When Li$_4$O$_4$V (Cmcm, #63) is calculated with PBE+U, the largest local magnetic moment (spin contribution) is 0.970 μ_B.
When Nb$_2$O$_8$TaTi (Pm, #6) (+3.6% biaxial strain in (010), no Poisson relaxation) is calculated with DFT (PBE) (remark: doubtful), the largest local magnetic moment (spin contribution) is 0.000 μ_B and the strain energy is 31.80 meV per atom.
When AlCo$_3$O$_6$V (Cm, #8) is calculated with PBE+U, the largest local magnetic moment (spin contribution) is 2.650 μ_B.
When NiAs-type CrTe (uniaxial strain ∥ [11$\bar{2}$0]: +2%, transverse dimensions constant) is calculated with hybrid DFT (HSE06), the largest local magnetic moment (spin contribution) is 3.938 μ_B. In experiments on unstrained CrTe (NiAs type, P63/mmc), the ordered moment is 2.45 μB (for Cr).